First-principles data

compound	symmetry	case	theory	remark	result
Ta(NH2)I4* → Ta(NH2)I3* + I* on the N-terminated ε-TaN(10-11) surface	-	-	r²SCAN+rVV10//rev-vdW-DF2	the same calculation in rev-vdW-DF2 missed its lab check; the barrier may be far too high, as the path may not begin at the reactant's lowest pose	activation barrier from the adsorbed reactant 0.71 eV
MoO3F(H2O)2⁻ (aq)	-	singlet octahedral complex	ωB97M-V/SMD//B3LYP-D4 with 12 explicit outer waters	-	total intrinsic atomic orbital charge on the outer waters -0.13 e
isolated V⁰–As⁰ atom pair	-	classical trajectories on the repulsive branch of the lowest potential curve found, at the stated c.m. energy	scalar-relativistic r²SCAN	not checked against measurements	momentum-transfer cross section (at 100 eV) 3.75 Å²; momentum-transfer cross section (at 300 eV) 2.29 Å²; momentum-transfer cross section (at 1000 eV) 1.16 Å²; momentum-transfer cross section (at 3000 eV) 0.583 Å²
AlH–N(CH3)2 bond cleavage in adsorbed AlH(N(CH3)2), leaving AlH* and N(CH3)2*, on the Al/Rh-terminated (110) surface of RhAl	-	-	RPBE//rev-vdW-DF2	this method puts whole depositions too far uphill	reaction energy (each species adsorbed separately) 1.23 eV
reaction Ru(C2H5)Cp(CO)2* + O* → Ru(C2H5)(CO)2* + cyclo[CH(O)CHCHCHCH]* on Ru(10-15)	-	-	rev-vdW-DF2	this method missed its lab check; the saddle is only one stage's, and another may be higher; DFT didn't follow the whole path; the saddle is mainly another motion than the bond's breaking	activation barrier from the separately adsorbed reactants 1.82 eV
amorphous HfO2 with 6.7 OH per nm², carrying the product of MoOCl4 → MoOCl3* + Cl*	-	reaction MoOCl3* + H2 → MoHOCl2* + HCl, 1.19 nm² cell, gas at 10 Pa	transition-state theory on ωB97M-V//r²SCAN+rVV10	not checked against measurements; a lower path may exist; one patch of a glass that a learned potential made; the precursor's own reaction is doubtful; the reference surface relaxed to a lower form	Arrhenius activation energy of the reaction from the adsorbed state (250 °C) 1.36 eV; log10 of the rate constant of the reaction from the adsorbed state in s⁻¹ (250 °C) -4.5; log10 of the reaction probability per collision (250 °C) -16.3
PtAl	P213	Pt on Al's site	r2SCAN	-	relaxation volume (128-site supercell) 4.2 Å³; Bader charge of the antisite Pt atom -0.66 e
gas-phase dissociation Zr(NH2)2(NMe2) → Zr(NH2)2 + NMe2	-	-	CCSD(T)//ωB97X-D3(BJ)	not checked against measurements; a ground state's spin is unsure	bond dissociation energy at 0 K 4.12 eV
InGaZnO4 (amorphous, quench rate = 270 K/ps)	-	O atom (bonded to 2 In and 1 Ga; 3.62 Å from the defect) at interstitial H (charge +1; as a hydroxyl; nearest metals Ga at 2.6 Å, Zn at 2.7 Å, In at 2.7 Å, In at 3.0 Å and In at 3.0 Å)	r2SCAN	such values missed their lab check; a learned potential made the glass; includes a lasting rearrangement of the glass	quadrupole coupling C_Q of ¹⁷O 5.68 MHz; field-gradient asymmetry η 0.23
amorphous In-Zn oxide (In:Zn = 1:3)	-	O atom (bonded to 4 Zn; 2.49 Å from the defect) at an O vacancy holding one H (charge +1; as H on metal; the missing O was bonded to 1 In and 3 Zn; nearest metals Zn at 1.9 Å, In at 2.1 Å, Zn at 2.3 Å, Zn at 2.8 Å and Zn at 3.2 Å)	HSE06 on r²SCAN geometries	such values missed their lab check; a learned potential made the glass	quadrupole coupling C_Q of ¹⁷O 2.97 MHz
gas-phase reaction SiH3Et → SiH3 + Et	-	-	r²SCAN-D4//PBE0-D3(BJ)	-	bond dissociation enthalpy at 298 K 320.1 kJ/mol
adsorbed H2 on Rh(211) (cyclopentadienyl precoverage 2.2 nm⁻²)	-	1.78 nm² surface supercell	rev-vdW-DF2	this method missed its lab check on clean surfaces; the layer rearranges into a higher form than its reference, and a lower one may exist; it may split as it lands	adsorption energy (negative if bound) -0.19 eV
dried amorphous SiO2, with strained, exposed Si and 1.4 free OH per nm²	-	O atom (in CHO2; bonded to C, and to Si of the surface) of reacted HCOOH (split into CHO2 (on Si) and H (on O)), coverage 0.69 per nm²	PBEsol ΔSCF on r²SCAN+rVV10 geometries	not checked against measurements; one small patch, and a learned potential made the glass; the surface is metastable, as it has a lower form; other products may be lower	core-level O 1s binding-energy shift (relative to O bonded to C in gaseous HCOOH) 0.72 eV
amorphous In-Zn mixed oxide with a molar In-to-Zn ratio of 1:2	-	Zn atom (bonded to 4 O at 1.91 to 2.16 Å), sample 1, generated by quenching, no defect introduced	r²SCAN with semicore states	such values missed their lab check; a learned potential made the glass	quadrupole coupling C_Q of ⁶⁷Zn -18.1 MHz
amorphous Ga-Zn mixed oxide with a molar Ga-to-Zn ratio of 1:1	-	Zn atom (neighbours O at 1.89, 1.93 and 1.97 Å; nearest metal Ga at 2.77 Å; 3.61 Å from the defect) at an O vacancy holding one H (charge 0; as H on metal; the missing O was bonded to 1 Ga and 3 Zn; nearest metals Zn at 2.0 Å, Zn at 2.0 Å, Ga at 2.0 Å, Zn at 2.1 Å and Zn at 3.6 Å)	r2SCAN	not checked against measurements; a learned potential made the glass; the isotropic part lacks core polarization; this form is never the stable one in HSE06	isotropic ⁶⁷Zn hyperfine coupling 158 MHz; principal ⁶⁷Zn hyperfine value (smallest in size) 147 MHz; principal ⁶⁷Zn hyperfine value (middle in size) 148 MHz; principal ⁶⁷Zn hyperfine value (largest in size) 178 MHz
HfZrO4	Pc, no. 7	N_i, polar orthorhombic phase, Hf and Zr in alternate (001) planes, charge +2, spin 1/2, about C1 symmetry, nucleus: O with 2 Zr at 2.06 to 2.18 Å and 1 Hf at 2.09 Å, 2.49 Å from the atom with the most spin	HSE06	-	net p spin on the atom (in its PAW sphere) 0.015 electrons
amorphous In-Ga-Zn-O (In:Ga:Zn = 1:3:6)	-	Zn atom (bonded to 4 O; 2.75 Å from the defect) at interstitial H (charge -1; as a hydroxyl; nearest metals Zn at 2.4 Å, Zn at 2.4 Å, In at 2.6 Å, Zn at 2.7 Å and Zn at 2.7 Å)	r2SCAN	such values missed their lab check; a learned potential made the glass; metals trap two of the electrons, and in HSE06 such forms are almost never as stable as charge +1	quadrupole coupling C_Q of ⁶⁷Zn 25.2 MHz; field-gradient asymmetry η 0.44
C2/m β-Ga2O3 as a free-standing (100) film of 6 cation layers	-	orientation referred to a 12.2 Å × 3.0 Å × 5.8 Å cell, 2×1 periodic cell, after adsorption of 4 HF per 35 Å² on each face	r²SCAN+rVV10	not checked against measurements	effective coordination number in cation layer 1 (counted from the surface, mean of both faces) 4.7; effective coordination number in cation layer 2 (counted from the surface, mean of both faces) 4.9; effective coordination number in cation layer 3 (counted from the surface, mean of both faces) 4.9
wurtzite GaN	-	(V_Ga + Al_Ga) complex, charge -3, atom: Ga with 4 N at 1.85 to 1.99 Å, 3.1 Å from the defect	r2SCAN	-	Bader charge of Ga (ground state) 1.61 e; change in the Bader charge of Ga (from the perfect crystal) 0.00 e
initially bare wurtzite ZnO(10-10), after replacing 6.0 O per nm² by 2 F each	-	1.34 nm² cell	r²SCAN+rVV10	-	mean Bader charge before the modification (lifted surface Zn bonded to 3 F of the added atoms) 1.24 e; mean Bader charge after the modification (lifted surface Zn bonded to 3 F of the added atoms) 1.44 e
diamond cubic Si	Fd-3m, no. 227	Nb_i, charge 0, spin 1/2, about C3v symmetry, nucleus: Nb with 10 Si at 2.45 to 2.81 Å, part of the defect and with the most spin	HSE06	transition-metal guests' couplings missed their lab check; sensitive to the k-mesh; much of the isotropic part may be the PAW potential's error; the PAW potential put a test molecule's isotropic part far off; the orbital term is left out, and may be large	principal ⁹³Nb hyperfine value (smallest in size) -12.9 MHz; principal ⁹³Nb hyperfine value (middle in size) -97.4 MHz; principal ⁹³Nb hyperfine value (largest in size) -97.4 MHz; core-polarization part of the isotropic ⁹³Nb hyperfine coupling -17.9 MHz
silicon (amorphous, hydrogenated, 10 at.% H, cell formula H12Si108)	-	reaction Si-H + H2O → Si-OH + H2 of one molecule with one Si-H bond, at one 1.5 Å bond picked for a low transition state, with the attacked Si bonded to H at 1.50, Si at 2.30, Si at 2.32 and Si at 2.32 Å, and the leaving H to 1 Si	PBE0-D3(BJ) on r²SCAN+rVV10 geometries	the same calculation in r2SCAN+rVV10 missed its lab check on reaction energies; a learned potential made the glass; some cells of the glass have a lower form	reaction energy (from the free gas and the empty glass, with the by-product removed to the gas, negative if favourable) -0.62 eV
vapor-phase conversion of RuOF4 and Al(CH3)3 into RuO(CH3)F3 and Al(CH3)2F by exchange of ligands	-	-	transition-state theory with Eckart tunneling on PBE0-D3(BJ)//ωB97X-D3(BJ) (ωB97X-V for some structures)	not checked against measurements; overstated, as the saddle lies below the reactants	log10 of the rate constant in cm³ molecule⁻¹ s⁻¹ (100 °C, high-pressure limit) -11.1; log10 of the rate constant in cm³ molecule⁻¹ s⁻¹ (200 °C, high-pressure limit) -11.8; log10 of the rate constant in cm³ molecule⁻¹ s⁻¹ (300 °C, high-pressure limit) -12.2; log10 of the rate constant in cm³ molecule⁻¹ s⁻¹ (400 °C, high-pressure limit) -12.5
Si substituting for Zr at the 180° domain wall on (100) in ferroelectric orthorhombic (Pca2_1) ZrO2	-	tetragonal mode in phase across the wall, in-register polar layers, 0 charge state, defect position (0, 0, 0) in nonpolar parent cell units, one defect every 51 Å² of wall	r²SCAN on r²SCAN+rVV10 geometries	not checked against measurements; the defect partly reverses its neighbours; the two domains differ here, though by symmetry they shouldn't	size of its energy difference between the two domains 0.396 eV
the gas-phase dissociative ionization e⁻ + 1-C4H8 → CH2CHCH2CH2⁺ (rearranged) + H + 2 e⁻	-	parent molecule: 1-butene	r²SCAN-D4//ωB97X-D3(BJ)	-	thermochemical threshold energy at 0 K 10.76 eV
free-standing rutile (P42/mnm) TiO2(110) slab with 4 cation layers	-	2×1 supercell, 2 NH3 adsorbed on each surface per 38 Å² cell	one-shot HSE06 on r²SCAN+rVV10 orbitals and geometries	not checked against measurements; sensitive to the arrangement of H; the k-mesh can miss a band edge	ionisation energy (mean of both faces) 5.42 eV
Al-for-Ti substitution at the (011) twin boundary of C54-TiSi2	-	solute loading 0.88 atoms nm⁻², a the shortest axis, c the longest	PBEsol + Landauer transport	the same calculation in r2SCAN missed its lab check on pure metals' clean boundaries; may not be converged	specific resistance added to the clean boundary's 0.259 fΩ m²; specific resistance 1.04 fΩ m²; mean electron reflection probability 38.9 %; Landauer conductance per area 0.3734 ×10¹⁵ S/m²
aqueous cleavage of the Si-O bond of Si(OPO(OH)2)(OSiH3)2-OSiH3 (a cluster model of SiO2) by H3PO4	-	associative attack at 1 molar etchant, with 3 more water molecules included explicitly	ωB97M-V/SMD//B3LYP-D4	this method missed its lab check	Gibbs energy of the reactant complex relative to the separated reactants (25 °C) -4.1 kJ/mol; Gibbs energy of the first intermediate relative to the separated reactants (adduct, 25 °C) 23.9 kJ/mol; Gibbs energy of the second intermediate relative to the separated reactants (adduct, 25 °C) 35.4 kJ/mol; Gibbs energy of the third intermediate relative to the separated reactants (adduct, 25 °C) 27.1 kJ/mol; Gibbs energy of the third transition state relative to the separated reactants (Si-O breaks, 25 °C) 36.6 kJ/mol; Gibbs energy of the product complex relative to the separated reactants (25 °C) 3.7 kJ/mol
MgNiGe	Pnma, no. 62	single-crystalline, (110) top surface, in-plane current with I ⟂ [001], specularity parameter p = 0 at all surfaces	r²SCAN + a Boltzmann size-effect model	not checked against measurements; its bulk resistivity comes from a calculation that missed its lab check	thin-film resistivity at 295 K (5 nm thick) 47.3 μΩ cm; thin-film resistivity at 295 K (10 nm thick) 36.8 μΩ cm; thin-film resistivity at 295 K (20 nm thick) 31.1 μΩ cm
amorphous In-Ga-Zn-O (In:Ga:Zn = 5:1:3)	-	In atom (bonded to 5 O; 2.95 Å from the defect) at an O vacancy (charge 0; the missing O was bonded to 3 In; nearest metals In at 2.0 Å, Zn at 2.2 Å, In at 2.4 Å, In at 2.5 Å and In at 2.9 Å)	LAK on r²SCAN geometries	such values missed their lab check, which had only other elements; a learned potential made the glass; the structure isn't a minimum in HSE06; it may ionize in a larger cell	quadrupole coupling C_Q of ¹¹⁵In 245 MHz
beta-Ga2O3 (C2/m) containing 1.6×10²¹ niobium atoms per cubic centimeter in place of 4.17% of its gallium atoms	-	periodically repeated neutral dopants, site with 6 O neighbors and point symmetry m, r2SCAN lattice constants of the pristine host, no SOC	LAK on r²SCAN geometries	the same calculation in HSE06 missed its lab check; dopant states pin the Fermi level, so the carrier count is an estimate	calculated change in the band gap on doping (between the host-like band edges) 0.189 eV
TiN (100), bare	-	reaction Ru(dmbd)(CO)3 → Ru(dmbd)(CO)2* + CO* (Ru(dmbd)(CO)3 = tricarbonyl(2,3-dimethylbutadiene)ruthenium) at a full inhibitor layer of pyridine (bound by pyridine → C5H4N* + ½ H2; 4.5 per nm²), less one molecule per cell,, 1.78 nm² surface unit cell	rev-vdW-DF2//r²SCAN+rVV10	not checked against measurements; its electronic state is in doubt	activation barrier (from the adsorbed state) 1.61 eV